Computed values

LaCuGa5 (space group P4/mmm) | r²SCAN | Im ε_inter at ħω = 0.5 eV: 111 | Im ε_inter at ħω = 0.75 eV: 77 | Im ε_inter at ħω = 1 eV: 42 | Im ε_inter at ħω = 1.25 eV: 27 | Im ε_inter at ħω = 1.5 eV: 35 | Im ε_inter at ħω = 2 eV: 28